amorphous SiO2 with 4.1×10¹⁴ OH/cm², reaction Ru(tmm)(CO)3 → Ru(tmm)(CO)2* + CO (Ru(tmm)(CO)3 = tricarbonyl(trimethylenemethane)ruthenium) at a full inhibitor layer of 2,2,6,6-tetramethyl-3,5-heptanedione (enol) (bound by Hthd + OH* → C11H19O2* + H2O; 1.4 per nm²), 1.45 nm² cell / rev-vdW-DF2//r2SCAN+rVV10 (remark: not checked against measurements; an unconfirmed saddle; one patch of a glass that a learned potential made; the reference layer relaxed to a lower form; the slab has a lower form) / transition-state energy relative to the separated reactants: 1.91 eV / activation barrier relative to the adsorbed state: 2.41 eV / transition-state destabilization by the inhibitor (positive if raised), inhibited minus uninhibited surface at their respective best sites: 0.82 eV
an O vacancy near the interface of Al2O3 on Al0.25Ga0.75N(0001), 2.7 Å into the amorphous Al2O3 from interface 1, the Ga face, (0001), of Al0.25Ga0.75N against Al2O3, total charge +1, reaction: H in the O vacancy → the vacancy + H on a nearby anion / r²SCAN (remark: one path at one site in one model; only H's modes are counted, with one too many at the saddle; not checked against measurements) / ΔZPE of the forward barrier for H: -0.039 eV / forward-barrier shift from zero-point motion with deuterium: -0.028 eV / zero-point contribution to the barrier of the back reaction with hydrogen: -0.096 eV / ZPVE correction to the reverse reaction barrier with D: -0.068 eV / zero-point energy of the products minus that of the reactants, with hydrogen: 0.057 eV / ΔZPE of reaction for D: 0.040 eV
otherwise H-passivated Si(001)-(2×1) surface, band of the wag of GeH2 bonded to two Si (mixed with the twist of GeH2 bonded to two Si; one mode per cell) at the reacting site before the step Cl* + H* → HCl(g) (with both atoms from the first of two neighbouring top atoms that aren't dimerised (SiH-Cl and GeH-H); each site atom also has an outer H), 2.4 nm² cell / PBEsol / vibrational frequency in the harmonic approximation: 562 cm^-1
octafluorocyclobutane adsorbed on AlN(0001), with NH2 on three in four of the top Al atoms and NH3 on the rest, coverage 1.00 per nm², intact / r2SCAN+rVV10 (remark: the slab has an unscreened polarization field) / closest nonbonded contact between adsorbate F and surface H: 2.56 angstrom
F on P's site in free-standing monolayer phosphorene / rev-vdW-DF2 / favoured charge state q for EF in the middle of the gap: 0.00 e
an O vacancy in amorphous In-Ga-Zn oxide (In:Ga:Zn = 2:1:1), 171-atom sample no. 8 / HSE06 (relaxed in HSE06) (remark: a learned potential made the glass; not checked against measurements) / migration energy for long-range transport measured from the global-minimum site, charge state +2: 1.61 eV
bare CoSi2(111), ending in a Si-Co-Si trilayer, Mg atom (bonded to 3 C, and to Co and Si of the surface) of intact adsorbed MgCp2, coverage 0.91 per nm² / r2SCAN ΔSCF on r2SCAN+rVV10 geometries (remark: its lab check passed, but had no case like this; partly dissociated, with a bond stretched by over 18%; its calibration, in a metal, may not carry over) / magnesium 2p3/2 electron binding energy below the Fermi level after calibration against a single experimental peak: 50.55 eV
short-circuited WN(0001)/HfO2(111)/WN(0001) capacitor with a polar Pca2_1 film and W-terminated electrodes, 6 cation planes thick, NiAs-type WN strained to fit the film, abrupt single-domain model, polarization counted from cubic fluorite / LDA on r2SCAN+rVV10 geometries (remark: the same calculation in r2SCAN+rVV10 missed its lab check; the electrode is strained by up to 5.0%; includes any change in the interface's bonding) / electron barrier with polarization pointing away from the electrode minus that with it pointing toward the electrode: -0.65 eV
initially bare wurtzite ZnO(10-10) after substituting 2 F for each of 1.5 O per nm², removal of one surface atom as ZnF2(g), 1.34 nm² cell / r2SCAN+rVV10 (remark: not checked against measurements; an upper bound) / energy cost of removal at the easiest site found, with any ligands abstracted from the surface: 3.64 eV
pristine Cu(111) against a methylated amorphous SiO2 model of SiOCH bearing 2.8 Si-CH3 and 1.4 OH groups per nm², initial uptake of bis(cyclopentadienyl)cobalt after the inhibitor bis(dimethylamino)dimethylsilane (100 Pa; a layer with a one-molecule gap in each cell wherever it stays, which leaves SiOCH with none), precursor at 10 Pa / transition-state theory on rev-vdW-DF2//r2SCAN+rVV10 (no better than guessing on published processes) (remark: this method missed its lab check on sticking probabilities; first steps on ideal surfaces, not a film's selectivity; one patch of a glass that a learned potential made; the slab may have a lower form; this approach missed its lab check on selectivity; uptake on Cu(111) may be too high) / log10[uptake rate on Cu(111) / uptake rate on SiOCH] at 150 °C: 10.5 / log10[uptake rate on Cu(111) / uptake rate on SiOCH] at 250 °C: 7.4 / log10[uptake rate on Cu(111) / uptake rate on SiOCH] at 350 °C: 5.4
gaseous MoH5, name: molybdenum pentahydride / ωB97M-V//ωB97X-D3(BJ) / energy of the optimised, rearranged cation relative to the vertically ionised molecule: -1.68 eV / E(anion, optimized) − E(anion, neutral geometry): -0.52 eV
vacant O site in low-density amorphous InGaZnO4 (mass density 5.53 g/cm³), 168-atom sample no. 6, Fermi level at the conduction band minimum, against ½O2 / DD-PBE0 (remark: a learned potential made the glass; not checked against measurements) / E_f + Em (lowest formation energy, long-range migration barrier), q = +2: 4.79 eV
zincblende GaP (F-43m), Ru atom occupying a Ga lattice site (RuGa) / r2SCAN with HSE06 band edges (remark: such peaks were too low in GaN) / Eem (radiative h⁺ capture, initial charge -1): 1.17 eV
amorphous multicomponent oxide with In, Ga and Zn cations in a mole ratio of 5:1:3, In atom (bonded to 6 O at 2.13 to 2.32 Å), defect-free, quenched sample 4 / HSE06 on r2SCAN geometries (remark: such values missed their lab check, which had only other elements; a learned potential made the glass) / ¹¹⁵In C_Q: 120 MHz
gaseous BH(CO), name: carbonylhydridoboron / r2SCAN-D4//ωB97X-D3(BJ) (remark: the singlet is spin-contaminated, so the true gap is probably about twice this) / ΔE_elec(singlet − triplet): 0.20 eV
cubic InAs (F-43m), Y atom occupying an In lattice site (YIn) / r2SCAN+rVV10 with HSE06 band edges (remark: this method missed its lab check) / only stable charge state: 0.00 e
Rh(111) with one top-layer Rh atom replaced by W / rev-vdW-DF2 / Δz of W from the topmost clean-surface atoms (positive outward): -0.07 angstrom / off-site displacement of W: 0.07 angstrom / shortest W–Rh distance: 2.57 angstrom / q_Bader(W): 0.97 e / maximal displacement magnitude among host atoms: 0.05 angstrom
detachment of the C(CH2CH2)CHCHCHCHCH ring from Ru(cyclo[C(CH2CH2)CHCHCHCHCH])* on Ru(10-15), with both the ring and Ru remaining adsorbed / rev-vdW-DF2 (remark: the barrier may be too low, as DFT didn't follow the whole path) / d(Ru–C) at the transition state for the bond being cleaved: 3.15 angstrom / absolute value of the transition-state imaginary frequency, frozen slab: 39 cm^-1 / Bader charge on the adsorbate in the transition state (net): -0.64 e / zero-point vibrational energy correction to the forward reaction barrier: -0.06 eV
gaseous Hf(OSiH2OSiH2OSiH2OSiH2I)I3 / ωB97X-D3(BJ) / molecular dipole moment: 6.10 D
Cu2O(100) with 5.6 bridging OH per nm² (a model of copper's native oxide), reaction Ru(tmm)(CO)3 → Ru(tmm)(CO)2* + CO (Ru(tmm)(CO)3 = tricarbonyl(trimethylenemethane)ruthenium) at a full inhibitor layer of aniline (bound by aniline + OH* → C6H6N* + H2O; 4.2 per nm²), less one molecule per cell,, 1.43 nm² cell / HSE06-D3(BJ)//r2SCAN+rVV10 (remark: not checked against measurements) / energy change of reaction from isolated reactants to adsorbed products: 1.68 eV / overall reaction energy, separated reactants to separated products: 1.45 eV
La2Ni5B4 (C2/m), r2SCAN structure, axes b < c < a / LAK + Boltzmann transport with a constant mean free path (remark: not checked against measurements) / Δρ⊥/ρ0 (orbital, averaged over three axes, Bλ = 100 T·nm): 1.3 % / Δρ⊥/ρ0 (orbital, averaged over three axes, Bλ = 1000 T·nm): 40 % / relative resistivity change from orbital motion in a longitudinal magnetic field, averaged over three axes at Bℓ = 100 T nm: 0.56 % / relative resistivity change from orbital motion in a longitudinal magnetic field, averaged over three axes at Bℓ = 1000 T nm: 19 %
Cl* on Al-terminated Al3Ta(110) (* = surface-bound atom) / r2SCAN+rVV10//rev-vdW-DF2 (remark: the same calculation in rev-vdW-DF2 missed its lab check) / E_ads (negative if bound): -3.92 eV / ΔEf [HCl(g)/H2(g) reference]: -1.65 eV
polar-oriented GaN with Si3N4 overlayers, Ga atom (bonded to 4 N at 1.92 to 1.97 Å; 0.8 Å into the GaN from the interface at the Ga face (0001) of GaN) in a stack / HSE06 (remark: one small model of the interface) / ground-state IAO charge of Ga: 0.86 e
Gd,Ti-codoped t-Hf0.5Zr0.5O2 (P42/nmc) with 12.5% Gd and 6.25% Ti on the cation sublattice and 3.12% of O sites vacant for charge compensation, stress-free, one quasi-random Hf13Zr13Gd4Ti2O62 cell / PBEsol (remark: not checked against measurements; the tetragonal cell is distorted, and is tetragonal only on average) / shortest pseudocubic lattice parameter: 5.096 angstrom / intermediate pseudocubic lattice constant: 5.114 angstrom / longest pseudocubic lattice parameter: 5.177 angstrom
gas-phase dissociative ionization e⁻ + InMe(NiPr2) → In(NiPr2) + CH3⁺ + 2 e⁻ / r2SCAN-D4//ωB97X-D3(BJ) (remark: not checked against measurements) / thermodynamic energy threshold E_thr at 0 K: 10.82 eV
polar o-phase (Pca21) HfO2 (111) film with 5 layers of metal ions and vacuum on both sides, polar axis c, with 1 × (OH⁻ added on the positive face and H⁺ added on the negative face) per 45 Å² cell / one-shot HSE06 on r2SCAN+rVV10 orbitals and geometries (remark: not checked against measurements) / E_surf (mean of both faces, relative to the crystal and free H2O at 0 K): 0.97 J m-2 / ΔE vs. bulk m-phase (P21/c) and free H2O at 0 K: 344.5 meV per cation / parent-crystal ΔE vs. bulk monoclinic (P21/c): 71.9 meV per cation / total-energy change per pair of compensating surface charges, relative to the bare film, with H2O consumed (negative if favored): -2.154 eV
the gas-phase dissociative ionization e⁻ + SO2F2 → SOF2 + O⁺ + 2 e⁻ / ωB97M-V//ωB97X-D3(BJ) (remark: not checked against measurements) / thermodynamic energy threshold E_thr at 0 K: 17.88 eV
SiH3Cl on the Si-terminated (111) surface of NiSi2 / RPBE//rev-vdW-DF2 (remark: the same calculation in rev-vdW-DF2 missed its lab check) / E_ads (negative if bound): 0.15 eV / formation energy relative to SiH4(g), HCl(g) and H2(g): -0.54 eV
SiH2F2 on the Ru/Si-terminated CsCl-type RuSi(110) surface / detailed balance with unit sticking on optB88-vdW//rev-vdW-DF2 (remark: the same calculation in rev-vdW-DF2 missed its lab check on binding energies; some starts fell apart, so it may be short-lived) / common logarithm of the desorption rate coefficient k_des in s⁻¹ at 200 °C: 1.9 / common logarithm of the desorption rate coefficient k_des in s⁻¹ at 300 °C: 4.4 / common logarithm of the desorption rate coefficient k_des in s⁻¹ at 400 °C: 6.2
Cl at the Σ17 (410)[001] symmetric tilt grain boundary in fcc Cu, substituting for Cu, 3.79 solute atoms per nm² / LAK + Landauer transport (remark: the same calculation in r2SCAN missed its lab check on pure metals' clean boundaries; the solute changed the boundary's structure; may not be converged) / solute-induced increase in specific grain boundary resistance: 0.615 fΩ m² / area-specific resistance: 0.748 fΩ m² / electron reflection coefficient R (mean): 45.9 % / Landauer G/A: 0.6131 ×10¹⁵ S/m²
O diffusion along the coincidence interface of Rh(111) with Al-terminated α-Al2O3(0001), matched at 3:1 surface cells, rotated by 30°, Al2O3 strained by -2.2% and -2.2% / r²SCAN (remark: this method missed its lab check; an idealized interface; a lower path may exist; the cell's two interfaces act on each other across the thin layer) / activation energy for migration of interstitial O along [-101]: 1.38 eV / activation energy for migration of interstitial O along [1-21]: 1.38 eV
*Si2H6 → *SiH3SiH2 + *H over Mo(111) / rev-vdW-DF2 (remark: it probably has a faster way to split) / d(Si–H) at the transition state for the bond being cleaved: 2.26 angstrom / absolute value of the transition-state imaginary frequency, frozen slab: 292 cm^-1 / Bader charge on the adsorbate in the transition state (net): -0.83 e / zero-point vibrational energy correction to the forward reaction barrier: -0.04 eV